{"formula": "I4/mmm Sr2TiO4(001) on P63/mmc WSe2(0001)", "xc": "r2SCAN+rVV10", "W_sep [J/m^2]": 0.42, "smallest cross-interface atomic separation [Å]": 3.29, "interfacial dipole [eV]": -0.46}
{"formula": "I-42d MgGeAs2(100) on C2/m Al2O3(100)", "xc": "r2SCAN+rVV10 with HSE06 band edges", "valence band offset Ev(MgGeAs2) − Ev(Al2O3) [eV]": 3.48, "conduction band offset Ec(MgGeAs2) − Ec(Al2O3) [eV]": -1.64}